C₁₆H₁₁FO₄ [#2] by r2SCAN+rVV10 -> V/N 9 A^3/atom
CuInSnSe₄ [#82] by r2SCAN+rVV10 -> V/N 26 A^3/atom